Calculated properties

amorphous InGaZnO4 (cooled at 3 K/ps), O atom (bonded to 1 In, 1 Ga and 1 Zn; to 2 In, 1 Ga and 1 Zn without the defect; 3.75 Å from the defect) at an O vacancy holding one H (charge -1; as H on metal; the missing O was bonded to 2 In, 1 Ga and 1 Zn; nearest metals Zn at 1.7 Å, Ga at 1.7 Å, In at 2.0 Å, In at 2.3 Å and Zn at 3.2 Å); DFT (r2SCAN) (remark: such values missed their lab check; a learned potential made the glass; it may ionize in a larger cell; metals trap two of the electrons, and in HSE06 such forms are almost never as stable as charge +1); ¹⁷O quadrupole coupling constant (C_Q): 4.22 MHz; asymmetry parameter η of the electric field gradient tensor: 0.46